A C atom (bonded to 3 C and N; C-C 1.53 Å, C-N 1.56 Å) of intact adsorbed SiH2(NHtBu)2 on bare β-Si3N4 (0001) surface (at a coverage of 0.67/nm²) was studied in PBEsol ΔSCF on r2SCAN+rVV10 geometries (remark: its lab check passed, but had no case like this; the surface is metastable, as it has a lower form; partly dissociated, with a bond stretched by over 18%; at best metastable, as a reacted form is lower), where its C 1s BE (vs. E_vac of the adsorbate-free surface, one-point calibration to experiment) equals 292.16 eV.
A C atom (bonded to 3 H and C) of intact adsorbed Pt(MeCp)Me3 on clean c-TaN(100) with a distorted structure (at a coverage of 0.65/nm²) was studied in RPBE ΔSCF on r2SCAN+rVV10 geometries (remark: its lab check passed, but had no case like this; the thin slab distorts; the surface is metastable, as it has a lower form; partly dissociated, with a bond stretched by over 18%; the slab is probably too thin, so it may be 0.4 eV off; the hole is probably overscreened in this small cell), where its C 1s core-level binding energy (CLBE, Fermi-level reference, aligned to one measured peak) equals 285.80 eV.
A C atom (bonded to 3 F and C; C-F 1.33 to 1.35 Å, C-C 1.55 Å) of intact adsorbed hexafluoroacetylacetone (enol) on bare β-Ga2O3(010) (coverage 0.73 per nm²) was studied in r2SCAN ΔSCF on r2SCAN+rVV10 geometries (remark: its lab check passed, but had no case like this; the surface is metastable, as it has a lower form; at best metastable, as a reacted form is lower; a bond of the surface opens), where its C 1s BE (vs. E_vac of the adsorbate-free surface, one-point calibration to experiment) equals 297.79 eV.
Within HSE06 ΔSCF on r2SCAN+rVV10 geometries, a C atom (in C9H24HfN3; bonded to 2 H, N and C; one of 3 alike) of the adsorbed product of the step O-H* + Hf(NEtMe)4 → O-Hf(NEtMe)3* + HNEtMe on hydroxyl-terminated hexagonal La2O3(0001) with a surface OH density of 10.0 nm⁻² (at a coverage of 0.83/nm²) (remark: its lab check passed, but had no case like this; one of several forms of this termination; the surface is metastable, as it has a lower form; the product may have lower forms; a little less sure, as it converged slowly) is found to have a C 1s BE (vs. E_vac of the adsorbate-free surface, one-point calibration to experiment) of 289.45 eV.
Within HSE06 ΔSCF on r2SCAN+rVV10 geometries, a C atom (in C2H2; bonded to H and C, and to Si of the surface) of reacted C2H2 (inserted into a surface Ge-Si bond) on Si0.5Ge0.5(100)-(2×1), with one H on each dimer atom (coverage 0.82 per nm²) (remark: one random arrangement of the alloy; other products may be lower; less sure, as electrons probably drifted into a level that the hole pulls down) is found to have a C 1s BE (vs. E_vac of the adsorbate-free surface, one-point calibration to experiment) of 288.45 eV.
A C atom (in C2H5; bonded to 2 H and C, and to In of the surface) of the adsorbed product of the step ZnEt2 → ZnEt* + Et* on bare InAs(110) (coverage 0.64 per nm²) was studied in r2SCAN ΔSCF on r2SCAN+rVV10 geometries (remark: its lab check passed, but had no case like this; the product may have lower forms), where its C 1s BE (vs. E_vac of the adsorbate-free surface, one-point calibration to experiment) equals 287.97 eV.
A C atom (bonded to 2 H, C and S) of intact adsorbed BuSH on bare W(110) surface (at a coverage of 0.88/nm²) was studied in r2SCAN ΔSCF on r2SCAN+rVV10 geometries (remark: its lab check passed, but had no case like this; at best metastable, as a reacted form is lower), where its C 1s core-level binding energy (CLBE, Fermi-level reference, aligned to one measured peak) equals 285.02 eV.
A C atom (in a molecule with no bond to the surface; bonded to 2 N) of intact adsorbed 1,3-dimethylimidazol-2-ylidene on Si(100)-(2×1):H,OH with one of each on every dimer and all OH along the same edge of the row (at a coverage of 0.85/nm²) was studied in PBEsol ΔSCF on r2SCAN+rVV10 geometries (remark: the surface is metastable, as it has a lower form; at best metastable, as a reacted form is lower; less sure, as electrons probably drifted into a level that the hole pulls down), where its C 1s BE (vs. E_vac of the adsorbate-free surface, one-point calibration to experiment) equals 290.56 eV.
Within HSE06 ΔSCF on r2SCAN+rVV10 geometries, a C atom (bonded to 3 H and C; one of 2 alike) of intact adsorbed AlMe2(OiPr) on clean GaAs(110) surface (at a coverage of 0.74/nm²) (remark: its lab check passed, but had no case like this) is found to have a C 1s BE (vs. E_vac of the adsorbate-free surface, one-point calibration to experiment) of 289.58 eV.
A C atom (bonded to 2 H, N and C; one of 4 alike) of intact adsorbed Zr(NEtMe)4 on bare Cu(111) surface (at a coverage of 0.67/nm²) was studied in PBEsol ΔSCF on r2SCAN+rVV10 geometries (remark: its lab check passed, but had no case like this), where its C 1s core-level binding energy (CLBE, Fermi-level reference, aligned to one measured peak) equals 285.53 eV.
Within r2SCAN ΔSCF on r2SCAN+rVV10 geometries, a C atom (in C5H4; bonded to 2 C, and to 2 Ir of the surface) of the adsorbed product of the step C5H5* → C5H4* + H* (earlier: Cp is adsorbed alone) on bare Ir(111) surface (at a coverage of 0.98/nm²) (remark: its lab check passed, but had no case like this; the product may have lower forms) is found to have a C 1s core-level binding energy (CLBE, Fermi-level reference, aligned to one measured peak) of 284.09 eV.
A C atom (bonded to N and 3 C; C-N 1.49 Å, C-C 1.53 Å) of intact adsorbed SiH2(NHtBu)2 on bare (010) surface of NiSi (space group Pnma, b < a and b < c) (at a coverage of 0.44/nm²) was studied in r2SCAN ΔSCF on r2SCAN+rVV10 geometries (remark: its lab check passed, but had no case like this; the thin slab distorts; the surface is metastable, as it has a lower form), where its C 1s core-level binding energy (CLBE, Fermi-level reference, aligned to one measured peak) equals 286.49 eV.
Within r2SCAN ΔSCF on r2SCAN+rVV10 geometries, a C atom (in C2H5Cl3W; bonded to 2 H, C and W) of the adsorbed product of the step O-WCl4* + BEt3 → O-WEtCl3* + BEt2Cl (earlier: WCl5 binds at O-H and loses Cl as HCl) on α-cristobalite SiO2(101) with 4.9 Q³ silanols/nm² (at a coverage of 0.61/nm²) (remark: its lab check passed, but had no case like this; the product may have lower forms) is found to have a C 1s BE (vs. E_vac of the adsorbate-free surface, one-point calibration to experiment) of 289.80 eV.
A C atom (in C8H22N2Si; bonded to 3 H and C; C-C 1.52 Å; one of 5 alike) of reacted SiH2(NHtBu)2 (turned into C8H23N2Si (with H from the slab, on Ru)) on Ru(0001) with one fcc-bound H atom per top-layer Ru atom (at a coverage of 0.63/nm²) was studied in r2SCAN ΔSCF on r2SCAN+rVV10 geometries (remark: its lab check passed, but had no case like this; other products may be lower; the hole is probably overscreened in this small cell), where its C 1s core-level binding energy (CLBE, Fermi-level reference, aligned to one measured peak) equals 285.35 eV.
A C atom (bonded to 3 H and N; one of 2 alike) of intact adsorbed SiH3(NMe2) on clean AlN(10-10) surface (at a coverage of 1.08/nm²) was studied in r2SCAN ΔSCF on r2SCAN+rVV10 geometries (remark: its lab check passed, but had no case like this; at best metastable, as a reacted form is lower), where its C 1s BE (vs. E_vac of the adsorbate-free surface, one-point calibration to experiment) equals 290.33 eV.
Within RPBE ΔSCF on r2SCAN+rVV10 geometries, a C atom (in CH3; bonded to 3 H, and to Pt of the surface; one of 2 alike) of reacted InMe3 (split into CH3In (on Pt) and 2 × CH3 (on Pt)) on bare Pt(111) surface (at a coverage of 0.94/nm²) (remark: its lab check passed, but had no case like this; other products may be lower) is found to have a C 1s core-level binding energy (CLBE, Fermi-level reference, aligned to one measured peak) of 283.10 eV.
Within LAK ΔSCF on r2SCAN geometries, a C atom (bonded to 6 Ti at 2.08 to 2.13 Å; 3.0 Å from the defect's centre; 2.0 Å into the electrode from the electrode's outer plane) at interstitial O (4.0 Å into the electrode from the electrode's outer plane) in a stack of amorphous HfO2 capacitor with Ti3AlC(001) electrodes (remark: atoms' shifts narrowly missed their lab check; one small model of the interface; the stack's own moments are left out) is found to have a C 1s XPS peak position in binding energy (E_F = 0, calibrated to one measured peak) of 282.17 eV and a ΔE_B(C 1s) relative to the electrode-interior average without the defect of 0.06 eV.
Within PBEsol ΔSCF on r2SCAN+rVV10 geometries, a C atom (bonded to 3 H and C; one of 4 alike) of intact adsorbed SiH2(NEt2)2 on bare Mo(110) surface (at a coverage of 0.65/nm²) (remark: its lab check passed, but had no case like this; at best metastable, as a reacted form is lower) is found to have a C 1s core-level binding energy (CLBE, Fermi-level reference, aligned to one measured peak) of 284.69 eV.
Within r2SCAN ΔSCF on r2SCAN+rVV10 geometries, a C atom (bonded to 3 H and N; one of 4 alike) of intact adsorbed SiMe2(NMe2)2 on hydroxylated w-ZnO(0001) with a bridging OH coverage of 5.6 nm⁻² (at a coverage of 0.92/nm²) (remark: its lab check passed, but had no case like this; the slab has an unscreened polarization field; the slab's own field lowers the top's lines by roughly 0.2 eV against the substrate's; a bond of the surface opens) is found to have a C 1s BE (vs. E_vac of the adsorbate-free surface, one-point calibration to experiment) of 288.98 eV.
A C atom (bonded to 2 F and C) of intact adsorbed hexafluorobutadiene on hydroxylated monoclinic ZrO2(-111), with 4.5 bridging OH per nm² (coverage 0.75 per nm²) was studied in PBEsol ΔSCF on r2SCAN+rVV10 geometries (remark: its lab check passed, but had no case like this), where its C 1s BE (vs. E_vac of the adsorbate-free surface, one-point calibration to experiment) equals 294.05 eV.
Within RPBE ΔSCF on r2SCAN+rVV10 geometries, a C atom (in C5H5Co; bonded to H, 2 C and Co; one of 5 alike) of the adsorbed product of the step Co(C5H5)(CO)* → Co(C5H5)* + CO* (earlier: CoCp(CO)2 dissociates at its bond to CO) on bare Al(111) surface (at a coverage of 0.91/nm²) (remark: its lab check passed, but had no case like this; the product may have lower forms) is found to have a C 1s core-level binding energy (CLBE, Fermi-level reference, aligned to one measured peak) of 284.51 eV.
Within PBEsol ΔSCF on r2SCAN+rVV10 geometries, a C atom (bonded to H and 2 C, and to Ta of the surface) of intact adsorbed pyridine on bare Ta(110) surface (at a coverage of 0.81/nm²) (remark: its lab check passed, but had no case like this) is found to have a C 1s core-level binding energy (CLBE, Fermi-level reference, aligned to one measured peak) of 284.63 eV.
Within PBEsol ΔSCF on r2SCAN+rVV10 geometries, a C atom (in C5HF6O2, which has no bond to the surface; bonded to 3 F and C; one of 2 alike) of reacted hexafluoroacetylacetone (enol) (split into C5HF6O2 (with no bond to the surface) and H (on N)) on GaN(0001) with 75% NH2 and 25% NH3 on the top-layer Ga sites (at a coverage of 0.95/nm²) (remark: its lab check passed, but had no case like this; the slab has an unscreened polarization field; the slab's own field lowers the top's lines by roughly 0.2 eV against the substrate's; other products may be lower) is found to have a C 1s BE (vs. E_vac of the adsorbate-free surface, one-point calibration to experiment) of 295.84 eV.
Within r2SCAN ΔSCF on r2SCAN+rVV10 geometries, a C atom (bonded to H, N and 2 C; one of 2 alike) of intact adsorbed SiH3(NiPr2) on clean (100) surface of germanium with p(2×2) ordering of buckled dimers (at a coverage of 0.78/nm²) (remark: its lab check passed, but had no case like this) is found to have a C 1s BE (vs. E_vac of the adsorbate-free surface, one-point calibration to experiment) of 291.02 eV.
Within HSE06 ΔSCF on r2SCAN+rVV10 geometries, a C atom (bonded to 3 H and C) of intact adsorbed acetic acid on hydroxyl-terminated alpha-Al2O3(0001) with 5.1 terminal and 5.1 bridging OH groups per square nanometer (at a coverage of 0.73/nm²) (remark: a bond of the surface opens) is found to have a C 1s BE (vs. E_vac of the adsorbate-free surface, one-point calibration to experiment) of 291.81 eV.
A C atom (in C6H14O3V; bonded to 3 H and C; one of 4 alike) of the adsorbed product of the step O-H* + VO(OiPr)3 → O-VO(OiPr)2* + iPrOH on surface-hydroxylated m-HfO2(-111) (2.3 OH_t and 2.3 OH_br per nm²) (at a coverage of 0.76/nm²) was studied in PBEsol ΔSCF on r2SCAN+rVV10 geometries (remark: its lab check passed, but had no case like this; the product may have lower forms), where its C 1s BE (vs. E_vac of the adsorbate-free surface, one-point calibration to experiment) equals 289.61 eV.
A C atom (in C4O4W; bonded to O and W, and to 2 Co of the surface) of the adsorbed product of the step W(CO)5* → W(CO)4* + CO* (earlier: W(CO)6 dissociates at its bond to CO) on bare Co(0001) surface (at a coverage of 1.19/nm²) was studied in RPBE ΔSCF on r2SCAN+rVV10 geometries (remark: its lab check passed, but had no case like this; the product may have lower forms), where its C 1s core-level binding energy (CLBE, Fermi-level reference, aligned to one measured peak) equals 285.05 eV.
A C atom (in C2H3O; bonded to O and C, and to 3 Ti of the surface) of reacted acetic acid (split into C2H3O (on Ti) and OH (on Ti)) on bare Ti(0001) surface (at a coverage of 0.84/nm²) was studied in PBEsol ΔSCF on r2SCAN+rVV10 geometries (remark: its lab check passed, but had no case like this; other products may be lower), where its C 1s core-level binding energy (CLBE, Fermi-level reference, aligned to one measured peak) equals 284.64 eV.
A C atom (bonded to 3 F and C; C-F 1.33 to 1.37 Å, C-C 1.53 Å) of intact adsorbed hexafluoroacetylacetone (enol) on bare MgO(100) (coverage 0.71 per nm²) was studied in r2SCAN ΔSCF on r2SCAN+rVV10 geometries (remark: its lab check passed, but had no case like this; at best metastable, as a reacted form is lower; a bond of the surface opens; less sure, as electrons probably drifted into a level that the hole pulls down), where its C 1s BE (vs. E_vac of the adsorbate-free surface, one-point calibration to experiment) equals 296.56 eV.
Within PBEsol ΔSCF on r2SCAN+rVV10 geometries, a C atom (in C2H3O2; bonded to 2 O and C) of reacted acetic acid (split into C2H3O2 (on Sn) and H (on O)) on bare rutile-phase SnO2 (110) substrate (at a coverage of 0.78/nm²) (remark: its lab check passed, but had no case like this; other products may be lower; less sure, as electrons probably drifted into a level that the hole pulls down) is found to have a C 1s BE (vs. E_vac of the adsorbate-free surface, one-point calibration to experiment) of 294.94 eV.
A C atom (in C3H7O; bonded to H, O and 2 C) of the adsorbed product of the step Ti(OiPr)4 → Ti(OiPr)3* + OiPr* on bare anatase TiO2(101) (coverage 0.86 per nm²) was studied in PBEsol ΔSCF on r2SCAN+rVV10 geometries (remark: its lab check passed, but had no case like this; the product may have lower forms), where its C 1s BE (vs. E_vac of the adsorbate-free surface, one-point calibration to experiment) equals 291.68 eV.
Within r2SCAN ΔSCF on r2SCAN+rVV10 geometries, a C atom (in CH3; bonded to 3 H, and to In of the surface) of the adsorbed product of the step InMe3 → InMe2* + Me* on clean InP(110) surface (at a coverage of 0.68/nm²) (remark: its lab check passed, but had no case like this; the product may have lower forms) is found to have a C 1s BE (vs. E_vac of the adsorbate-free surface, one-point calibration to experiment) of 287.83 eV.